Simulation summary

tetragonal Hf<sub>4</sub>RuRh<sub>3</sub> [I4/mmm] by PET-MAD-S 1.6 (machine-learned potential) → stiffness matrix element C44 43.36 GPa, Poisson's ratio (Hill) 0.388, longitudinal sound velocity v<sub>l</sub> (polycrystalline) 3.892 km s⁻¹, polycrystalline transverse sound velocity 1.667 km s⁻¹, Debye temperature from elastic wave velocities 217.1 K
InVO4 [I41/a] by PBEsol → stiffness matrix element C44 30.25 GPa, Poisson's ratio (Hill) 0.390, longitudinal sound velocity v<sub>l</sub> (polycrystalline) 6.037 km s⁻¹, polycrystalline transverse sound velocity 2.567 km s⁻¹, Debye temperature from elastic wave velocities 389.4 K
trigonal GeSi<sub>3</sub>C<sub>3</sub>Sn [P3m1] by PET-OMAD-S (machine-learned potential) → stiffness matrix element C44 77.13 GPa, Poisson's ratio (Hill) 0.261, empirically estimated Vickers hardness 11.88 GPa
tetragonal LaYO<sub>2</sub>Te [I4mm] by HSE06 → stiffness matrix element C44 13.79 GPa, Poisson's ratio (Hill) 0.315, longitudinal sound velocity v<sub>l</sub> (polycrystalline) 4.424 km s⁻¹, polycrystalline transverse sound velocity 2.298 km s⁻¹, Debye temperature from elastic wave velocities 279.0 K
rhombohedral IrCo<sub>2</sub>Al<sub>4</sub> [R-3m] by PET-OMat-S (machine-learned potential) → stiffness matrix element C44 72.58 GPa, Poisson's ratio (Hill) 0.266, longitudinal sound velocity v<sub>l</sub> (polycrystalline) 5.990 km s⁻¹, polycrystalline transverse sound velocity 3.380 km s⁻¹, Debye temperature from elastic wave velocities 467.8 K
trigonal Sn<sub>3</sub>Sb<sub>2</sub>Se<sub>6</sub> [P-31m] by PET-MAD-S 1.6 (machine-learned potential) → stiffness matrix element C44 24.82 GPa, Poisson's ratio (Hill) 0.287, longitudinal sound velocity v<sub>l</sub> (polycrystalline) 3.466 km s⁻¹, polycrystalline transverse sound velocity 1.893 km s⁻¹, Debye temperature from elastic wave velocities 205.0 K
trigonal SrPtPoO<sub>6</sub> [P312] by PET-MAD-S 1.6 (machine-learned potential) → stiffness matrix element C44 40.25 GPa, Poisson's ratio (Hill) 0.309, longitudinal sound velocity v<sub>l</sub> (polycrystalline) 4.617 km s⁻¹, polycrystalline transverse sound velocity 2.425 km s⁻¹, Debye temperature from elastic wave velocities 327.5 K
hexagonal Sc<sub>2</sub>SbBi [P6<sub>3</sub>/mmc] by MACE-MPA-0 (machine-learned potential) → stiffness matrix element C44 52.88 GPa, Poisson's ratio (Hill) 0.263